[RPBE] single adatom of W on Cu(111) with one quarter of its top-layer sites taken by Bi (remark: the same calculation in r2SCAN+rVV10 missed its lab check on metal adatoms; the adatom is metastable, as it's lower once it enters or rearranges the surface; functionals disagree on its spin; the added element's arrangement is assumed): E_ads (vs. isolated atom, negative = bound) = -3.276 eV